Calculated properties

compound, space group, system, functional, remark, result
monoclinic ZrO2, P21/c, "Mg on Zr's site next to Ta on Zr's site, charge 0, spin 1/2, about C1 symmetry, nucleus: Zr with 7 O at 2.06 to 2.26 Å, 2.26 Å from the atom with the most spin", HSE06, this charge is never the stable one, quadrupole interaction constant eQV_zz/h for zirconium-91 -30.3 MHz; quadrupole asymmetry parameter 0.42; site spin magnetisation (Voronoi-cell integration) -0.013 electrons; spin-up minus spin-down s occupation in the atom's PAW sphere -0.003 electrons; net p-electron spin within the atom's projector augmented-wave sphere -0.001 electrons; d-projected spin magnetization within the atom's PAW sphere -0.010 electrons
ordered Hf0.5Zr0.5O2, Pc, "W-Al pair (WHf–AlZr), polar orthorhombic phase, Hf and Zr in alternate (001) planes, charge +2, spin 1/2, about C1 symmetry, nucleus: Zr with 7 O at 2.06 to 2.30 Å, 3.64 Å from the atom with the most spin", HSE06, -, quadrupole interaction constant eQV_zz/h for zirconium-91 -17.7 MHz; quadrupole asymmetry parameter 0.81; site spin magnetisation (Voronoi-cell integration) -0.001 electrons; spin-up minus spin-down s occupation in the atom's PAW sphere -0.001 electrons; d-projected spin magnetization within the atom's PAW sphere -0.001 electrons